First-principles data

We ran PBEsol on trigonal MnTaGaC (space group P-3m1) and found that its mean density of states in a window of roughly ±0.2 eV centred on E$_{F}$ is 0.394 states/eV per atom, its spin polarization near the Fermi level is -18.89 %, its VRH shear modulus G is 113.9 GPa, its isotropic Young's modulus in the Voigt–Reuss–Hill (VRH) scheme is 285.2 GPa, its elastic stiffness c11 is 347.7 GPa and its elastic stiffness c12 is 122.3 GPa.
When orthorhombic NbPt$_{2}$ (space group Immm) (+3% strain along [010], no Poisson relaxation) is calculated with HSE06, the mean density of states in a window of roughly ±0.2 eV centred on E$_{F}$ is 0.432 states/eV per atom, the mean Fermi velocity ⟨v$_{F}$⟩ is 7.747 10⁵ m/s, the strain energy is 16.25 meV atom⁻¹ and the uniaxial tensile stress (negative in compression) is 10.92 GPa.
We ran r2SCAN on tetragonal La$_{4}$Ag$_{2}$O (space group I4/mmm) and found that its mean density of states in a window of roughly ±0.2 eV centred on E$_{F}$ is 0.829 states/eV per atom.
We ran r2SCAN on tetragonal BaZn$_{2}$SiSn (space group I4mm) and found that its mean density of states in a window of roughly ±0.2 eV centred on E$_{F}$ is 0.206 states/eV per atom, its orientationally averaged unscreened plasma frequency is 3.648 eV, its basal-plane Drude plasma energy ħω_p is 3.997 eV, its unscreened plasma frequency along c is 2.822 eV, its directionally averaged resistivity–mean free path product is 30.12 10⁻¹⁶ Ω m² and its resistivity–mean free path product in the basal plane is 26.23 10⁻¹⁶ Ω m².
When MgTaNi2 (space group Fm-3m) is calculated with LDA, the mean density of states in a window of roughly ±0.2 eV centred on E$_{F}$ is 0.845 states/eV per atom, the mean Fermi velocity ⟨v$_{F}$⟩ is 3.201 10⁵ m/s, the VRH shear modulus G is 68.98 GPa, the isotropic Young's modulus in the Voigt–Reuss–Hill (VRH) scheme is 184.1 GPa, the elastic stiffness c11 is 247.5 GPa and the elastic stiffness c12 is 154.6 GPa.
We ran r2SCAN on rhombohedral Ge$_{3}$C (space group R3m) (remark: doubtful: the average over energy may be far from the value at the Fermi level itself, and can even change the other way) and found that its mean density of states in a window of roughly ±0.2 eV centred on E$_{F}$ is 0.107 states/eV per atom.
We ran HSE12s on Hf4W (space group I4/m) and found that its mean density of states in a window of roughly ±0.2 eV centred on E$_{F}$ is 0.968 states/eV per atom.
We ran PBEsol+SOC on CoP (space group I41md) and found that its mean density of states in a window of roughly ±0.2 eV centred on E$_{F}$ is 0.836 states/eV per atom.
When Mn3Co4Si (space group I4/mmm) is calculated with HSE06, the mean density of states in a window of roughly ±0.2 eV centred on E$_{F}$ is 0.384 states/eV per atom, the spin polarization near the Fermi level is -24.32 % and the largest atomic spin magnetic moment is 3.798 μ_B.
When trigonal Ga$_{2}$AlN$_{2}$P (space group P3m1) is calculated with PBEsol, the mean density of states in a window of roughly ±0.2 eV centred on E$_{F}$ is 0.098 states/eV per atom.
We ran WC on hexagonal ScTiB$_{4}$ (space group P6/mmm) and found that its mean density of states in a window of roughly ±0.2 eV centred on E$_{F}$ is 0.257 states/eV per atom.
When tetragonal MnRh$_{2}$Al$_{3}$ (space group P4/mmm) is calculated with HSE06, the mean density of states in a window of roughly ±0.2 eV centred on E$_{F}$ is 0.218 states/eV per atom, the spin polarization near the Fermi level is -29.10 % and the largest atomic spin magnetic moment is 3.672 μ_B.
When tetragonal TaVW$_{4}$Mo$_{2}$ (space group P-4m2) is calculated with HSE06, the mean density of states in a window of roughly ±0.2 eV centred on E$_{F}$ is 0.303 states/eV per atom.
When orthorhombic TiRuW2N4 (space group Pmm2) (on the lattice of TiNbW2N4) is calculated with PBEsol, the mean density of states in a window of roughly ±0.2 eV centred on E$_{F}$ is 0.514 states/eV per atom.
We ran SG4 on hexagonal aluminum diboride (space group P6/mmm) (+1.2% [11-20] uniaxial strain) and found that its mean density of states in a window of roughly ±0.2 eV centred on E$_{F}$ is 0.123 states/eV per atom, its strain energy is 2.081 meV atom⁻¹ and its uniaxial tensile stress (negative in compression) is 6.634 GPa.
We ran r2SCAN on orthorhombic HfTaNbC$_{2}$ (space group Imm2) and found that its mean density of states in a window of roughly ±0.2 eV centred on E$_{F}$ is 0.286 states/eV per atom.